| Formula | System | Method | Remark | Result |
|---|---|---|---|---|
| RhH(PF3)4 on H/Rh(111) at an H precoverage of 7.6 atoms/nm² | 1.57 nm² cell | rev-vdW-DF2 | this method missed its lab check on clean surfaces | chemisorption or physisorption energy (negative if bound) -1.49 eV |
| SiHMe3 adsorbed on fluorinated bixbyite In2O3(111), with 3.4 bridging F per nm² | coverage 0.56 per nm², intact | rev-vdW-DF2//r2SCAN+rVV10 | not checked against measurements; at best metastable, as a reacted form is lower in r2SCAN+rVV10 | E_slab+ads − E_slab − E_ads,free -0.72 eV |
| AlCl3 adsorbed on the Al-terminated Al3Ti(110) surface precovered with 17.1 Al atoms/nm² | 1.4 nm² cell | optB88-vdW//rev-vdW-DF2 | the same calculation in rev-vdW-DF2 missed its lab check on clean surfaces; the surface itself rearranges | chemisorption or physisorption energy (negative if bound) -1.35 eV; adsorption energy relative to that on the clean surface (positive = destabilized) 0.70 eV |
| aniline adsorbed on Ge(111), with one H on each top Ge atom | coverage 0.80 per nm², intact | HSE06-D3//r2SCAN+rVV10 | not checked against measurements | E_slab+ads − E_slab − E_ads,free -0.53 eV |
| pyridine adsorbed on α-quartz SiO2(0001) with 9.7 F per nm² | coverage 0.70 per nm², intact | r2SCAN+rVV10 | not checked against measurements | E_slab+ads − E_slab − E_ads,free -0.78 eV |
| RuF5 on H/Ru(0001) at an H precoverage of 11.8 atoms/nm² | 1.02 nm² cell | rev-vdW-DF2 | this method missed its lab check on clean surfaces | chemisorption or physisorption energy (negative if bound) -3.11 eV; adsorption energy relative to that on the clean surface (positive = destabilized) 1.32 eV |
| O2 adsorbed on bare monoclinic ZrO2(001) | coverage 0.93 per nm², intact | ωB97M-V//r2SCAN+rVV10 | not checked against measurements; the surface is metastable, as it has a lower form | E_slab+ads − E_slab − E_ads,free -0.25 eV |
| Ru(CO)4 adsorbed on the Al-terminated RuAl(100) surface precovered with 14.9 Al atoms/nm² | 1.07 nm² cell | optB88-vdW//rev-vdW-DF2 | the same calculation in rev-vdW-DF2 missed its lab check on clean surfaces; the layer is metastable | chemisorption or physisorption energy (negative if bound) -3.23 eV |
| Sn(NMe2)4 adsorbed on bare Cu2O(111) | coverage 0.81 per nm², intact | rev-vdW-DF2//r2SCAN+rVV10 | not checked against measurements | E_slab+ads − E_slab − E_ads,free -3.15 eV |
| CH4 on GaN(10-10) with OH on all top Ga sites and H on all top N sites, one per site | coverage 1.01 per nm², intact | rev-vdW-DF2//r2SCAN+rVV10 | not checked against measurements | E_slab+ads − E_slab − E_ads,free -0.15 eV |
| HF adsorbed on Al-terminated D023-ZrAl3(110) | - | RPBE//rev-vdW-DF2 | the same calculation in rev-vdW-DF2 missed its lab check; some starts fell apart, so it may be short-lived | chemisorption or physisorption energy (negative if bound) -0.08 eV |
| AlHF2(ads) on Ni2Al3(10-11) with Al termination | - | rev-vdW-DF2 | this method missed its lab check | chemisorption or physisorption energy (negative if bound) -2.34 eV; energy of formation from Al(s), HF(g) and H2(g) -4.54 eV |
| H2 on CO-precovered Ir(111) (7.8 CO/nm²) | 1.03 nm² cell | RPBE//rev-vdW-DF2 | the same calculation in rev-vdW-DF2 missed its lab check on clean surfaces | chemisorption or physisorption energy (negative if bound) 0.00 eV; adsorption energy relative to that on the clean surface (positive = destabilized) -0.02 eV |
| HNMe2 adsorbed on GaAs(100)-(2×2), ending in As dimers with one H each | coverage 0.78 per nm², intact | HSE06-D3//r2SCAN+rVV10 | not checked against measurements | E_slab+ads − E_slab − E_ads,free -0.58 eV |
| SiH3CH3 adsorbed on Si-terminated PtSi(011) (axes b < a < c) with 5.1 F per nm² adsorbed beforehand | 1.58 nm² cell | RPBE//rev-vdW-DF2 | the same calculation in rev-vdW-DF2 missed its lab check on clean surfaces; it may split as it lands | chemisorption or physisorption energy (negative if bound) 0.31 eV |
| SiHCl3 adsorbed on fluorinated bixbyite Y2O3(111), with 3.1 bridging F per nm² | coverage 0.52 per nm², intact | RPBE-D3//r2SCAN+rVV10 | not checked against measurements; at best metastable, as a reacted form is lower in r2SCAN+rVV10 | E_slab+ads − E_slab − E_ads,free -1.25 eV |
| SiH3CH3(ads) on Mo3Si(110) (Si-term., 3.0 CO/nm² preadsorbed) | 1.35 nm² cell | rev-vdW-DF2 | this method missed its lab check on clean surfaces | chemisorption or physisorption energy (negative if bound) -1.40 eV; adsorption energy relative to that on the clean surface (positive = destabilized) 0.03 eV |
| Mo((CH3)3CN)2Cl2 adsorbed on Mo(110) precovered with 3.4 C2H5 per nm² | 1.75 nm² cell | optB88-vdW//rev-vdW-DF2 | the same calculation in rev-vdW-DF2 missed its lab check on clean surfaces; it may split as it lands | chemisorption or physisorption energy (negative if bound) -4.26 eV |
| SiH2Cl2 adsorbate on the Si-terminated (111) surface of CoSi2 precovered with 4.0 C₅H₅ per nm² | 1.49 nm² cell | RPBE//rev-vdW-DF2 | the same calculation in rev-vdW-DF2 missed its lab check on clean surfaces; the layer has a lower arrangement that the search missed | chemisorption or physisorption energy (negative if bound) 0.22 eV |
| H2O adsorbed on Al/Rh-terminated RhAl(110) precovered with 6.9 Al(CH3) per nm² | 1.01 nm² cell | rev-vdW-DF2 | this method missed its lab check on clean surfaces | chemisorption or physisorption energy (negative if bound) -0.15 eV |
| BCl3/InP(100)-(2×2), P dimers with one H apiece | coverage 0.72 per nm², intact | HSE06-D3//r2SCAN+rVV10 | not checked against measurements | E_slab+ads − E_slab − E_ads,free -1.35 eV |
| MoO2Cl2 on fluorinated h-La2O3(0001) (15.0 F/nm²) | coverage 0.83 per nm², intact | ωB97M-V//r2SCAN+rVV10 | not checked against measurements; one of several forms of this termination; the surface is metastable, as it has a lower form | E_slab+ads − E_slab − E_ads,free -1.11 eV |
| Co(CO)4 adsorbed on Co/Si-terminated CoSi(100) precovered with 3.4 CO per nm² | 1.17 nm² cell | RPBE//rev-vdW-DF2 | the same calculation in rev-vdW-DF2 missed its lab check on clean surfaces; it may split as it lands | chemisorption or physisorption energy (negative if bound) -0.84 eV |
| acetic acid adsorbed on Si(111), with one OH on each top Si atom | coverage 0.87 per nm², intact | rev-vdW-DF2//r2SCAN+rVV10 | not checked against measurements; an idealized termination | E_slab+ads − E_slab − E_ads,free -0.75 eV |